1. HgBaKAs (F4̄3m, cubic): r2SCAN+D3(BJ) volume 31.5 Å³ per atom
2. AlMoSi (Fdd2, orthorhombic): HSE calculated band gap 0.00 eV
3. NbTaAs₂O₁₀ (Amm2, orthorhombic): N12 (remark: doubtful) mean electron effective mass 2.02 electron masses
4. CsNa2BiBr6 (R3): r²SCAN (remark: without LO-TO splitting) highest zone-center phonon frequency 168 cm⁻¹
5. Ga3NPAs (P3m1): rev-vdW-DF2 volume 18.3 Å³ per atom
6. TaKSe₂ (P6̄m2, hexagonal): PET-OMat-S+D3(BJ) (machine-learned potential) (remark: without LO-TO splitting) highest zone-center phonon frequency 272 cm⁻¹
7. Zn₂Ba₃P₄ (C2/m, monoclinic): r²SCAN lattice constant a 16.58 Å, lattice constant b 4.370 Å, lattice constant c 7.043 Å, density 4.744 g/cm³, mean distance to the nearest neighbour 2.674 Å, β of the conventional cell 113.9 °
8. Sr4GeSI2 (P2/m): PET-OMat-S (machine-learned potential) (remark: without LO-TO splitting) highest zone-center phonon frequency 181 cm⁻¹